Within DFT (r2SCAN), a Ta_Si center in diamond cubic silicon [Fd-3m, cubic] (net spin 1 μB at charge 0 and 2 μB at charge -1) is found to have a generalised configuration coordinate offset ΔQ between the 0 and -1 charge states of 0.61 amu^½ Å and a maximum atomic displacement between charge states 0 and -1 of 0.02 angstrom. Within HISS, an Ir_i center in monoclinic hafnium oxide [P2_1/c, monoclinic] (net spin 0 μB at charge +1 and 1 μB at charge 0) (remark: one charge is never the lowest (negative U)) is found to have a generalised configuration coordinate offset ΔQ between the +1 and 0 charge states of 6.35 amu^½ Å and a maximum atomic displacement between charge states +1 and 0 of 0.43 angstrom. A v_Si center in β-silicon nitride (net spin 0 μB at charge -2 and 1 μB at charge -3) was studied in hybrid DFT (HSE06), where its generalised configuration coordinate offset ΔQ between the -2 and -3 charge states equals 4.00 amu^½ Å and its maximum atomic displacement between charge states -2 and -3 equals 0.89 angstrom. A nearest-neighbor Cl_C–v_C pair in 4H-silicon carbide [P6_3mc, hexagonal] (on the hexagonal site of C and the hexagonal site of C, net spin 1 μB at charge +2 and 0 μB at charge +1, in a metastable form at charge +2) was studied in DD-r²SCAN, where its generalised configuration coordinate offset ΔQ between the +2 and +1 charge states equals 1.50 amu^½ Å and its maximum atomic displacement between charge states +2 and +1 equals 0.24 angstrom. Os on Si's site in alpha-quartz SiO2 [P3221] (net spin 3 μB at charge -1 and 2 μB at charge -2, in a metastable form at charge -2) was studied in HISS, where its generalised configuration coordinate offset ΔQ between the -1 and -2 charge states equals 2.30 amu^½ Å and its maximum atomic displacement between charge states -1 and -2 equals 0.17 angstrom. Within DD-r²SCAN, Ni on Ga's site in wurtzite GaN [P63mc] (net spin 3 μB at charge 0 and 2 μB at charge -1) is found to have a generalised configuration coordinate offset ΔQ between the 0 and -1 charge states of 1.07 amu^½ Å and a maximum atomic displacement between charge states 0 and -1 of 0.13 angstrom. Within hybrid DFT (HSE06), an Au_i center in alpha-alumina [R-3c, rhombohedral] (net spin 0 μB at charge +1 and 1 μB at charge 0, in a metastable form at charge +1) (remark: one charge is never the lowest (negative U)) is found to have a generalised configuration coordinate offset ΔQ between the +1 and 0 charge states of 3.41 amu^½ Å and a maximum atomic displacement between charge states +1 and 0 of 0.21 angstrom.